Formula; Symmetry; Method; Result
LaNiO3; Pm-3m; r²SCAN+U; "magnetisation 0.21 T; spin polarisation at Fermi level 100 %"
Ca7Cu17O24; Pm; r²SCAN; magnetisation 0.020 T
YCu3Pd4O12; Im-3; r²SCAN+U; "magnetisation 0.18 T; spin polarisation at Fermi level -5 %"
Sr6As2NS; P2_1/c; r²SCAN+rVV10; "magnetisation 0.039 T; spin polarisation at Fermi level 92 %"